Compound & Case & Theory & Remark & B 1s binding energy (referenced to the vacuum level of the adsorbate-free surface, calibrated to one measured line) [eV] \\
\hline
surface-fluorinated monoclinic HfO$_{2}$(001) bearing 7.6 bridging fluorine atoms per square nanometer & B atom (bonded to 4 H and B; 2.5 Å above the adsorbate-free surface's top heavy atom) of intact adsorbed B2H6, surface coverage 0.95 nm⁻² & HSE06 ΔSCF on r2SCAN+rVV10 geometries & its lab check passed, but had no case like this; one of several forms of this termination; the surface is metastable, as it has a lower form; at best metastable, as a reacted form is lower & 196.01 \\